Computed values

formula	symmetry	method	compression modulus [GPa]
TiCu<sub>3</sub>Au	Cm	DFT (LDA)	185
GaAl4As5	Cmc21	r2SCAN+rVV10	77
Co3RhSi8	Pm-3m	DFT-r2SCAN	196
LiAg<sub>3</sub>	I4/mmm	DFT-r2SCAN	76
GaCrF6	Imma	r2SCAN+U	66
barium uranate	Pbcm	r2SCAN+U	100
Pb<sub>15</sub>Ti<sub>16</sub>SnO<sub>48</sub>	P4mm	DFT-r2SCAN	73
KMoAs	P6<sub>3</sub>/m	DFT-r2SCAN	26
SrMgH<sub>4</sub>	Cmc2<sub>1</sub>	r2SCAN+rVV10	42
Hf<sub>2</sub>Ir<sub>5</sub>InB<sub>2</sub>	P4/mbm	DFT-r2SCAN	261
HfAs2S2	R-3m	r2SCAN+rVV10	33
lithium vanadium disulfide	R3m	DFT-PBEsol	86
Fe<sub>4</sub>Co<sub>3</sub>IrAl<sub>5</sub>Si<sub>3</sub>	R3m	DFT-PBEsol	227
Hf<sub>4</sub>InGaC<sub>2</sub>	P-6m2	DFT-r2SCAN	144
ZnGa<sub>2</sub>ON<sub>2</sub>	P3m1	DFT-r2SCAN	181
Fe<sub>2</sub>Ir	Cmcm	DFT-r2SCAN	221
Hf<sub>3</sub>Al<sub>3</sub>C<sub>5</sub>	P6<sub>3</sub>/mmc	DFT-r2SCAN	213
Sr<sub>2</sub>NiH<sub>6</sub>	Cmce	DFT-r2SCAN	46
BaMn<sub>2</sub>VO<sub>4</sub>(AsO<sub>4</sub>)	Ibca	r2SCAN+U	88
Sc<sub>4</sub>HO<sub>3</sub>	Pm-3m	DFT-r2SCAN	163
Na<sub>2</sub>Li<sub>2</sub>Cu<sub>3</sub>Ge<sub>2</sub>C<sub>6</sub>	P-3m1	DFT-PBEsol	68
LaPd4Ag	Cmmm	DFT-r2SCAN	127
Cs3Bi2V3O12	C2/c	DFT-r2SCAN	36
K<sub>2</sub>In<sub>2</sub>BiSb	P4/nmm	DFT-PBEsol	20